DFT results

Σ13 (320)[001] symmetric tilt grain boundary in fcc Cu, pulled along its normal at 0 K with the lateral lattice held, 50-site bicrystal 3.6 Å across at its narrowest with boundaries 13 Å apart; r2SCAN (remark: not checked against measurements); (σ_max − σ_max,bulk)/σ_max,bulk, bulk pulled the same way in its primitive cell: -29.4 %